Task: estimate the RPBE//r2SCAN+rVV10 result for the reaction NH2(surface) + 1/2 Cl2(g) → Cl(surface) + 1/2 N2(g) + H2(g) on rearranged form of α-cristobalite SiO2(101) with NH2, after replacing 2.5 NH2 per nm² by Cl (1.63 nm^2 surface supercell) (remark: not checked against measurements; the surface is metastable, as it has a lower form).
Answer: mean ΔE_rxn from zero up to this coverage -0.46 eV

Q: What does RPBE//r2SCAN+rVV10 give for the reaction F(g) → F(surface) on F/Cu(111) with 1.5 F atoms nm⁻² adsorbed on the originally clean surface (0.66 nm^2 surface supercell) (remark: r2SCAN+rVV10 missed its lab check)?
A: The mean ΔE_rxn from zero up to this coverage is -3.41 eV.

Q: What does RPBE//r2SCAN+rVV10 give for the reaction O(surface) + 2 HF(g) → 2 F(surface) + H2O(g) on rearranged form of fluorinated wurtzite ZnO(10-10), with F, after replacing 0.7 O per nm² by 2 F each (1.34 nm² cell) (remark: not checked against measurements; a rebuilt layer, which a real surface needn't reach)?
A: The mean ΔE_rxn from zero up to this coverage is -0.63 eV.

Q: What does RPBE//r2SCAN+rVV10 give for the reaction H2O(g) → O(surface) + H2(g) on O/Al(100) with 18.9 O atoms nm⁻² adsorbed on the originally clean surface (1.27 nm^2 surface supercell) (remark: r2SCAN+rVV10 missed its lab check; a rebuilt layer, which a real surface needn't reach)?
A: The mean ΔE_rxn from zero up to this coverage is -1.98 eV.

Task: estimate the RPBE//r2SCAN+rVV10 result for the reaction HCl(g) → HCl(surface, split or whole) on hydroxylated monoclinic HfO2(-111) with 2.3 terminal and 2.3 bridging OH per nm², after adsorption of 3.1 HCl per nm² (1.31 nm^2 surface supercell) (remark: not checked against measurements; a rebuilt layer, which a real surface needn't reach).
Answer: mean ΔE_rxn from zero up to this coverage -1.05 eV and incremental reaction energy, averaged from 1.5 per nm² up to this coverage -0.90 eV

Task: estimate the rev-vdW-DF2//r2SCAN+rVV10 result for the reaction HCl(g) → HCl(surface, split or whole) on originally adsorbate-free (101) facet of anatase TiO2 after an uptake of 2.6 HCl per nm² (1.16 nm^2 surface supercell) (remark: not checked against measurements).
Answer: mean ΔE_rxn from zero up to this coverage -1.01 eV and incremental reaction energy, averaged from 1.7 per nm² up to this coverage -1.06 eV

Q: What does RPBE//r2SCAN+rVV10 give for the reaction H(surface) + HF(g) → F(surface) + H2(g) on Si(110), with one H on each top Si atom, after replacing 2.4 H per nm² by F (1.25 nm² cell) (remark: r2SCAN+rVV10 missed its lab check on metals)?
A: The mean ΔE_rxn from zero up to this coverage is -0.84 eV and the incremental reaction energy, averaged from 0.8 per nm² up to this coverage is -0.83 eV.

Q: What does r2SCAN+rVV10 give for the reaction HCl(g) → HCl(surface, split or whole) on AlN(10-10), with one OH on each top Al and one H on each top N, after adsorbing 2.2 HCl per nm² (0.93 nm^2 surface supercell) (remark: not checked against measurements; a rebuilt layer, which a real surface needn't reach; the starting surface has a lower form)?
A: The mean ΔE_rxn from zero up to this coverage is -1.18 eV and the incremental reaction energy, averaged from 1.1 per nm² up to this coverage is -1.54 eV.

Q: What does HSE06//r2SCAN+rVV10 give for the reaction 2 N(surface) + 3 H2O(g) → 3 O(surface) + 2 NH3(g) on β-Si3N4 (10-10) facet modified from the bare state by swapping out 2 N for 3 O at a coverage of 2.3 swaps per nm² (1.32 nm^2 surface supercell) (remark: not checked against measurements; a rebuilt layer, which a real surface needn't reach)?
A: The mean ΔE_rxn from zero up to this coverage is -6.94 eV and the incremental reaction energy, averaged from 1.5 per nm² up to this coverage is -6.53 eV.

Q: What does RPBE//r2SCAN+rVV10 give for the reaction 1/2 O2(g) → O(surface) on Si0.5Ge0.5(100)-(2×1):H surface (one H on each dimer atom) with 13.1 O per nm² then adsorbed (1.23 nm^2 surface supercell) (remark: r2SCAN+rVV10 missed its lab check on metals; a rebuilt layer, which a real surface needn't reach; one random arrangement of the alloy)?
A: The mean ΔE_rxn from zero up to this coverage is -3.29 eV and the incremental reaction energy, averaged from 6.5 per nm² up to this coverage is -3.42 eV.

Q: What does RPA@PBEsol//r2SCAN+rVV10 give for the reaction 1/2 H2(g) → H(surface) on initially unpassivated InP(110) with hydrogen adsorbed to an areal density of 4.1 atoms/nm² (1.47 nm^2 surface supercell) (remark: r2SCAN+rVV10 missed its lab check on metals)?
A: The mean ΔE_rxn from zero up to this coverage is -0.12 eV.

Task: estimate the RPBE//r2SCAN+rVV10 result for the reaction 1/2 O2(g) → O(surface) on initially unpassivated, dimerized germanium (100) in the buckled p(2×2) structure, after adsorbing 6.3 oxygen atoms per nm² (1.28 nm^2 surface supercell) (remark: r2SCAN+rVV10 missed its lab check on metals; a rebuilt layer, which a real surface needn't reach).
Answer: mean ΔE_rxn from zero up to this coverage -2.37 eV and incremental reaction energy, averaged from 3.1 per nm² up to this coverage -2.49 eV

Task: estimate the r2SCAN+rVV10 result for the reaction HCl(g) → Cl(surface) + 1/2 H2(g) on initially bare Mo(100), after adsorbing 1.3 Cl per nm² (0.79 nm² cell) (remark: this method missed its lab check; a rebuilt layer, which a real surface needn't reach; r2SCAN+rVV10's magnetism here may be an artefact).
Answer: mean ΔE_rxn from zero up to this coverage -2.50 eV

Task: estimate the HSE06//r2SCAN+rVV10 result for the reaction HCl(g) → HCl(surface, split or whole) on initially bare α-Al2O3(0001), after adsorbing 0.7 HCl per nm² (1.37 nm² cell) (remark: not checked against measurements).
Answer: mean ΔE_rxn from zero up to this coverage -2.04 eV

Q: What does rev-vdW-DF2//r2SCAN+rVV10 give for the reaction N(g) → N(surface) on initially unpassivated RuAl(110) with nitrogen adsorbed to an areal density of 8.0 atoms/nm² (1.00 nm^2 surface supercell) (remark: r2SCAN+rVV10 missed its lab check; r2SCAN+rVV10's magnetism here may be an artefact; this coverage is unstable against its neighbours, or a lower structure was missed)?
A: The mean ΔE_rxn from zero up to this coverage is -5.53 eV.

Task: estimate the rev-vdW-DF2//r2SCAN+rVV10 result for the reaction OH(surface) + HCl(g) → Cl(surface) + H2O(g) on rearranged form of amorphous InGaZnO4 with OH, after replacing 5.2 OH per nm² by Cl (1.16 nm² cell) (remark: not checked against measurements; a rebuilt layer, which a real surface needn't reach; one patch of a glass that a learned potential made).
Answer: mean ΔE_rxn from zero up to this coverage -0.48 eV and incremental reaction energy, averaged from 3.4 per nm² up to this coverage -0.22 eV

Q: What does rev-vdW-DF2//r2SCAN+rVV10 give for the reaction 1/2 O2(g) → O(surface) on initially unpassivated NiAl(110) with oxygen adsorbed to an areal density of 26.0 atoms/nm² (0.92 nm^2 surface supercell) (remark: r2SCAN+rVV10 missed its lab check; a rebuilt layer, which a real surface needn't reach)?
A: The mean ΔE_rxn from zero up to this coverage is -3.94 eV and the incremental reaction energy, averaged from 17.3 per nm² up to this coverage is -3.70 eV.